crystal; symmetry; system; observed; functional; result
Li10CrSi3O14; P1; -; -; DFT-r2SCAN; formation energy -2.52 eV per atom
NaPbVO₄; No. 2; spin-unpolarized; -; DFT-r2SCAN; "shear modulus G 12 GPa; elastic modulus 31 GPa"
Cr₂TiO₈; No. 12; element: Li; -; r²SCAN+U; "mean potential for lithium intercalation 3.60 V; theoretical specific capacity for lithium insertion 93 mAh/g"
Cd₂SiS₄; No. 121; -; -; DFT-HSE06; computed band gap 3.20 eV
KMn2F7; Cmce; -; -; r²SCAN+U; "crystal density 3.75 g/cm³; energy above the lowest-energy combination of other phases 90 meV atom⁻¹"
Ni₂FeTaO₆; No. 146; -; -; r²SCAN+U; average volume per atom 10.5 Å^3/atom
wadsleyite (Mg2SiO4); Imma; -; density = 3.474 g/cm³ (β, 300 K); DFT-r2SCAN; "crystal density 3.47 g/cm³; energy above the lowest-energy combination of other phases 38 meV atom⁻¹; cohesive energy (E_coh) 5.82 eV per atom"
O3-NaCrO₂; No. 166; -; -; r²SCAN+rVV10; net magnetic moment μ 0.00 μ_B/atom
Na₂PtBr₆; No. 162; -; -; DFT-HSE06; computed band gap 2.14 eV
GeVO₄; No. 109; -; -; r²SCAN+U; computed minimum vertical gap between the valence and conduction bands 1.53 eV
TcNiAl2; Fm-3m; -; -; DFT-r2SCAN; average volume per atom 12.8 Å^3/atom
Cs4Pb3P4S15; P1; -; -; DFT-r2SCAN; "crystal density 3.75 g/cm³; cohesive energy (E_coh) 3.46 eV per atom"
alpha-CaH₂; -; -; formation enthalpy = -46.6 kcal/mol (orthorhombic); r²SCAN+rVV10; formation energy -0.70 eV per atom
NaNi₃TlS₂; No. 166; -; -; r²SCAN+rVV10; computed band gap 0.00 eV
VRe₃; No. 225; spin-unpolarized; -; DFT-r2SCAN; bulk elastic modulus 346 GPa
ZnTe; P42/mnm; -; -; HSEsol; net magnetic moment μ 0.00 μ_B/atom